DFT results

With r2SCAN (VASP), we obtain for magnesium on a scandium site at an antiphase domain boundary lying on (111) in Al3Sc (space group Pm-3m) (with a shift of 1/2[1-10]) a Bader charge of Mg (on the site nearest the fault plane) of 1.5 e, a shortest Mg-Al distance (on the site nearest the fault plane) of 2.851 Å, a displacement of Mg off its site (on the site nearest the fault plane) of 0.12 Å, a Bader charge of Mg (far from the fault) of 1.6 e, a shortest Mg-Al distance (far from the fault) of 2.880 Å and a displacement of Mg off its site (far from the fault) of 0.00 Å.
Calculations on the (Mg_{Hf} + V_{O}) complex in HfO4Zr (space group Pc) (polar orthorhombic phase, Hf and Zr in alternate (001) planes, charge -2, on the O site with 2 Hf at 2.13 to 2.25 Å and 2 Zr at 2.13 to 2.26 Å, atom: Mg with 6 O at 2.05 to 2.22 Å, part of the defect) with r2SCAN (remark: the vacancy's electrons may be shared out unevenly) yield a Bader charge of Mg (ground state) of 1.70 e.
Calculations on the (Mg_{Zr} + H_{i}) complex in m-O2Zr (charge -1, atom: Mg with 7 O at 2.07 to 2.54 Å and 1 H at 2.11 Å, part of the defect) with r2SCAN yield a Bader charge of Mg (ground state) of 1.71 e.
Calculations on a Mg atom (in C5H5Mg; bonded to 5 C, and to 2 Ni of the surface) of reacted MgCp2 (split into C5H5Mg (on Ni) and C5H5 (on Ni and Si)) on bare NiSi(010), in the setting Pnma, whose b is the shortest axis (coverage 0.89 per nm²) with r2SCAN on r2SCAN+rVV10 geometries (remark: the thin slab distorts; the surface is metastable, as it has a lower form; other products may be lower) yield a Bader charge of Mg (ground state) of 1.57 e, a Bader charge of Mg (with the core hole, counting its charge) of 1.39 e and an adsorbate's gain of Bader electrons with the core hole (which overstates the charge transfer) of 1.10.
With r2SCAN, we obtain for an Mg atom dissolved interstitially in amorphous Si2N2O (charge 0, mean over cells) (remark: a learned potential made the glass) a Bader charge of Mg (at the transition state of migration) of 1.72 e, a net spin moment (at the transition state of migration) of 0 μB, a distance from Mg to its nearest atom (at the transition state of migration) of 1.90 Å and a strain energy of the glass (at the transition state of migration) of 6.70 eV.
Calculations on an Mg atom dissolved interstitially in amorphous SiO2 (charge +2, mean over cells' lowest sites) with r2SCAN (remark: a learned potential made the glass) yield a Bader charge of Mg of 1.78 e and a net spin moment of 0 μB.
With r2SCAN, we obtain for the point defect S_{O} in B1 MgO (charge 0) a Bader charge of Mg (mean over 6 atoms 2.3 Å from the defect's centre) of 1.65 e, a Bader charge of O (mean over 10 atoms 3.0 Å from the defect's centre) of -1.67 e, a Bader charge of O (one atom 4.2 Å from the defect's centre) of -1.67 e and a Bader charge of O (mean over 5 atoms 4.3 Å from the defect's centre) of -1.67 e.
With r2SCAN on r2SCAN+rVV10 geometries, we obtain for a Mg atom (in C5H5Mg; bonded to 5 C, and to 3 Rh of the surface) of reacted MgCp2 (split into C5H5Mg (on Rh) and C5H5 (on Rh)) on bare (111)-oriented rhodium surface (coverage 1.01 per nm²) (remark: other products may be lower) a Bader charge of Mg (ground state) of 1.55 e, a Bader charge of Mg (with the core hole, counting its charge) of 1.46 e and an adsorbate's gain of Bader electrons with the core hole (which overstates the charge transfer) of 1.04.
Calculations on Mg_Zn at the (111) CTB in SeZn (space group F-43m) (a rotation twin, charge 0) with r2SCAN yield a Bader charge of Mg (on the site nearest the fault plane) of 1.64 e, a distance from Mg to its nearest atom (on the site nearest the fault plane) of 2.544 Å, a Bader charge of Mg (far from the fault) of 1.64 e, a distance from Mg to its nearest atom (far from the fault) of 2.541 Å and a relaxation volume (far from the fault) of 6.8 Å³.
Calculations on a single interstitial Mg atom in a-SiBCN:H with 8% H (charge +2, mean over cells' lowest sites) with r2SCAN (remark: the glass is a bond-switching model; the guest binds to a flaw of the glass in some cells) yield a Bader charge of Mg of 1.73 e and a net spin moment of 0 μB.
Calculations on an Mg atom dissolved interstitially in amorphous GeO2 (charge 0, mean over cells' lowest sites) with r2SCAN (remark: a learned potential made the glass) yield a Bader charge of Mg of 1.77 e and a net spin moment of 0 μB.
With r2SCAN, we obtain for Mg substituting for Ta at the (0001) stacking fault in Si2Ta (space group P6222) (with a shift of 1/6[2-1-10]) a Bader charge of Mg (on the site nearest the fault plane) of 1.64 e, a distance from Mg to its nearest atom (on the site nearest the fault plane) of 2.649 Å, a Bader charge of Mg (far from the fault) of 1.64 e, a distance from Mg to its nearest atom (far from the fault) of 2.617 Å and a relaxation volume (far from the fault) of 2.8 Å³.
Calculations on an Mg atom dissolved interstitially in amorphous TaC (relaxed from the largest voids, mean over sites) with r2SCAN (remark: a learned potential made the glass) yield a Bader charge of Mg (at rest) of 1.64 e, a Bader volume of Mg (at rest) of 5.2 Å³, a magnetic moment of Mg (at rest) of 0.0 μB and a distance from Mg to its nearest atom (at rest) of 2.18 Å.
Calculations on one Mg atom on suspended single-layer 1H-WSe2 with a vacancy cluster of one W plus three nearest-neighbour Se atoms, cut from the top face (where it lands from above) with r2SCAN+rVV10 yield a Bader charge of Mg of 1.58 e, a Hirshfeld moment of Mg of 0.00 μB, a net spin moment of 0 μB, a shortest Mg-Se distance of 2.51 Å and a shortest Mg-W distance of 2.89 Å.
Calculations on an extra Mg atom in amorphous Ta4N5 (relaxed from the largest voids, mean over sites) with r2SCAN (remark: a learned potential made the glass) yield a Bader charge of Mg (at rest) of 1.70 e, a Bader volume of Mg (at rest) of 5.0 Å³, a magnetic moment of Mg (at rest) of 0.0 μB and a distance from Mg to its nearest atom (at rest) of 2.07 Å.
Calculations on the (Mg_{Ga} + O_{N}) complex in alpha-GaN (charge 0, atom: Mg with 3 N at 2.01 to 2.03 Å and 1 O at 2.05 Å, part of the defect) with r2SCAN yield a Bader charge of Mg (ground state) of 1.63 e.
With r2SCAN, we obtain for one Mg interstitial in phosphorus-doped silica glass with one P per eight Si (charge 0, mean over cells) (remark: the glass is a bond-switching model) a Bader charge of Mg (at the transition state of migration) of 1.79 e, a net spin moment (at the transition state of migration) of 0 μB, a distance from Mg to its nearest atom (at the transition state of migration) of 1.92 Å and a strain energy of the glass (at the transition state of migration) of 9.11 eV.
Calculations on an Mg atom dissolved interstitially in amorphous MgAl2O4 (charge 0, mean over cells' lowest sites) with r2SCAN (remark: a learned potential made the glass; charge or spin leaves the guest in some cells) yield a Bader charge of Mg of 1.74 e and a net spin moment of 0 μB.
With r2SCAN, we obtain for cleavage fracture on a (0001) plane decorated with Mg_Ru substitutional defects in Ru (space group P63/mmc) (3.95 Mg per nm² or 1 per 4 primitive cells of the plane, neutral cell, cut between atomic planes 2.13 Å apart, with Mg in the crystal before cleaving) a Bader charge of Mg of 1.54 e, a shortest Mg-Ru distance of 2.706 Å and an expansion normal to the sheet of 0.03 Å.
Calculations on an isolated Mg atom dissolved in compacted a-SiO2 (charge +2, mean over cells' lowest sites) with r2SCAN (remark: the glass is a bond-switching model) yield a Bader charge of Mg of 1.79 e and a net spin moment of 0 μB.
With r2SCAN, we obtain for an extra Mg atom in amorphous TiSi (relaxed from the largest voids, mean over sites) (remark: a learned potential made the glass) a Bader charge of Mg (at rest) of 1.53 e, a Bader volume of Mg (at rest) of 5.7 Å³, a magnetic moment of Mg (at rest) of 0.0 μB and a distance from Mg to its nearest atom (at rest) of 2.55 Å.
Calculations on a Mg atom (in C5H5Mg; bonded to 3 C, and to 3 O of the surface) of reacted MgCp2 (split into C5H5Mg (on O and Zn) and C5H5 (on In)) on clean surface of InGaZnO4 in the amorphous phase (coverage 0.86 per nm²) with r2SCAN on r2SCAN+rVV10 geometries (remark: one small patch, and a learned potential made the glass; other products may be lower) yield a Bader charge of Mg (ground state) of 1.66 e, a Bader charge of Mg (with the core hole, counting its charge) of 2.20 e and an adsorbate's gain of Bader electrons with the core hole (which overstates the charge transfer) of 0.21.
Calculations on cleavage fracture on a (0001) plane decorated with Mg_Co substitutional defects in Co (space group P63/mmc) (4.78 Mg per nm² or 1 per 4 primitive cells of the plane, neutral cell, cut between atomic planes 1.98 Å apart, with Mg in the crystal before cleaving) with PBEsol yield a Bader charge of Mg of 1.49 e, a shortest Mg-Co distance of 2.457 Å, a magnetic moment of Mg of 0.05 μB and an expansion normal to the sheet of 0.14 Å.
Calculations on Mg migration by the vacancy mechanism in RuAl (space group Pm-3m) (on Ru's site, paired with a vacancy of Ru) with r2SCAN yield a Bader charge of Mg (in the lowest state) of 1.56 e, a magnetic moment of Mg (in the lowest state) of 0.0 μB, a relaxation volume (in the lowest state) of 5.0 Å³, a shortest Mg-Al distance (in the lowest state) of 2.72 Å and a shortest Mg-Ru distance (in the lowest state) of 2.87 Å.